Calculated properties

| compound | symmetry | theory | average Bader volume per Ca atom [Å³] | average Bader volume per Au atom [Å³] | average Bader volume per Bi atom [Å³] |
|---|---|---|---|---|---|
| Ca₃Au₂Bi₂ | Cmmm | r²SCAN+rVV10 | 14.7 | 27.5 | 42.8 |